According to PBEsol ΔSCF on HSE06 geometries, an Al atom (bonded to 5 O at 1.74 to 1.90 Å; 2.5 Å from the defect's centre; 4.8 Å into the amorphous Al2O3 from the interface) at an O vacancy (charge +2; 3.7 Å into the amorphous Al2O3 from the interface) in a stack of amorphous Al<sub>2</sub>O<sub>3</sub>/amorphous SiO<sub>2</sub> heterostructure (remark: atoms' shifts narrowly missed their lab check; one small model of the interface; includes a wider rearrangement of the stack; the frozen core made Al's shifts 12% off in test molecules) has an Al 2p core-level shift relative to the same atom in the defect-free structure of 1.65 eV, an Al 2p initial-state shift referenced to the same atom without the defect of 1.74 eV and a final-state relaxation contribution to the Al 2p BE shift vs. the same atom with no defect of -0.09 eV.
According to PBEsol ΔSCF on r2SCAN geometries, the lanthanum-calcium pair (LaAl–CaAl) in corundum (Al<sub>2</sub>O<sub>3</sub>) (charge -1, atom: Al with 6 O at 1.78 to 2.04 Å, 3.0 Å from the defect) (remark: such values missed their lab check, which had only other elements) has an Al 2p core-level shift relative to the perfect crystal of -0.61 eV.
At the r2SCAN ΔSCF level, the phosphorus-aluminum pair (PC–AlSi) in 4H-SiC in P6<sub>3</sub>mc (4H polytype, charge 0, on the C site with 4 Si at 1.89 Å and the Si site with 4 C at 1.88 to 1.89 Å, atom: Al with 3 C at 1.94 Å and 1 P at 2.23 Å, part of the defect) (remark: such values missed their lab check, which had only other elements) shows an Al 2p core-level binding energy shift relative to substitutional Al on the Si site in charge state -1 of 0.50 eV, an initial-state component of the Al 2p XPS chemical shift, referenced to aluminum substituting for silicon in the -1 charge state of 0.57 eV and a final-state contribution to the Al 2p core-level shift relative to Al on the Si site in charge state -1 of -0.07 eV.
According to PBEsol ΔSCF on HSE06 geometries, an Al atom (bonded to 4 O at 1.77 to 1.88 Å; 2.0 Å from the defect's centre; 2.8 Å into the amorphous Al2O3 from the interface at the Ga face (0001) of Al0.25Ga0.75N) at an O vacancy (charge +1; spin moment 1 μB; 3.0 Å into the amorphous Al2O3 from the interface at the Ga face (0001) of Al0.25Ga0.75N) in a stack of Al<sub>2</sub>O<sub>3</sub> layer on the (0001) surface of Al<sub>0.25</sub>Ga<sub>0.75</sub>N (remark: atoms' shifts narrowly missed their lab check; one small model of the interface; the glass has partly ordered; the mean of any spin-split line; the frozen core made Al's shifts 12% off in test molecules; includes this model's interface dipole) has an Al 2p core-level shift relative to the mean binding energy inside defect-free Al<sub>0.25</sub>Ga<sub>0.75</sub>N of 0.73 eV.